Computed values

SnGe2STe2 in No. 156 / hybrid DFT (HSE06) / calculated widest gap near the Fermi level 0.798 eV / calculated gap between filled and empty levels 0.798 eV